According to DFT-PBEsol, Ba2 Ca1 Mg3 (P4/mmm) has an E_f of -0.07 eV/atom.

At the hybrid DFT (HSE06) level, FeCo3Ge (Cmcm) (remark: doubtful: it includes the strain energy of another functional's geometry) shows an E_f of -0.25 eV/atom.

At the DFT-PBEsol level, ZnSnPSb (Cc) shows an E_f of -0.08 eV/atom.

At the DFT-PBEsol level, AgZnCdAlS4 (I-4) shows an E_f of -0.74 eV/atom.

At the DFT (r2SCAN) level, Cd1 Te6 Zn5 (Cm) shows an E_f of -0.55 eV/atom.

At the PET-OMAD-S (machine-learned potential) level, MgBeSi2As2P2 (C2) shows an E_f of -0.27 eV/atom.

At the MACE-MPA-0 (machine-learned potential) level, SnGeSeTe (Cc) shows an E_f of -0.25 eV/atom.

At the DFT (r2SCAN) level, Al1 In3 S4 (Pm) (remark: doubtful: it relaxed to a cell whose proportions differ from the given one's by over 8%) shows an E_f of -0.77 eV/atom.

At the DFT-PBEsol level, Ga3 In3 P2 Sb4 (C222) shows an E_f of -0.10 eV/atom.

According to DFT-PBEsol, As7 Cd4 P1 (P1) has an E_f of -0.02 eV/atom.

According to hybrid DFT (HSE06), Al3 Ge4 Mo4 Si1 (Imm2) (remark: doubtful: it includes the strain energy of another functional's geometry) has an E_f of -0.25 eV/atom.

At the SevenNet-0 (machine-learned potential) level, Ag2 Au1 Sn4 (C2/m) (remark: doubtful: it relaxed to a cell whose proportions differ from the given one's by over 8%) shows an E_f of -0.09 eV/atom.

According to DFT (r2SCAN), Cd4 S3 Se2 Zn1 (Cm) has an E_f of -0.81 eV/atom.

According to DFT (LDA), hexagonal ZrO (remark: doubtful: it includes the strain energy of another functional's geometry) has an E_f of -3.06 eV/atom.

At the DFT-PBEsol level, Co4 Cu1 Hf8 Rh3 (I4/mmm) shows an E_f of -0.52 eV/atom.

According to hybrid DFT (HSE06), ScUCo3Ge (P63mc) has an E_f of -0.09 eV/atom.